DFT results

rock-salt MgO with 4 Be for Mg in 16 formula units, one quasi-random cell, (001) film at -2% biaxial strain, space group P1, pseudocubic axes a ≤ b by PBEsol on r2SCAN+rVV10 geometries (remark: not checked against measurements) => average BEC of Be along a 1.90 e, bb component of the Born effective charge tensor averaged over Be sites 1.91 e, average c-axis Born charge of beryllium 1.82 e, average BEC of Mg along a 1.95 e, bb component of the Born effective charge tensor averaged over Mg sites 1.96 e, average c-axis Born charge of magnesium 1.99 e